{"compound": "gas-phase abstraction Mo((CH3)3CN)2Cl2 + H → Mo((CH3)3CN)2Cl + HCl", "method": "ωB97X-D3(BJ)", "R_Mo–Cl (reacting bond in reactant 1) [Å]": 2.29, "first-reactant Mayer bond order for the Mo–Cl bond that undergoes reaction": 0.93, "Mo partial charge in the first reactant (Hirshfeld scheme) [e]": 0.70}
{"compound": "the gas-phase ligand exchange Mo((CH3)3CN)2Cl2 + Al(CH3)3 → Mo((CH3)3CN)2(CH3)Cl + Al(CH3)2Cl", "method": "ωB97X-D3(BJ)", "R_Mo–Cl (reacting bond in reactant 1) [Å]": 2.29, "first-reactant Mayer bond order for the Mo–Cl bond that undergoes reaction": 0.93, "Mo partial charge in the first reactant (Hirshfeld scheme) [e]": 0.70, "second reactant's reacting Al–C bond length [Å]": 1.96, "second-reactant Mayer bond order for the Al–C bond that undergoes reaction": 1.05, "net atomic charge of Al in the second reactant from Hirshfeld analysis [e]": 0.59}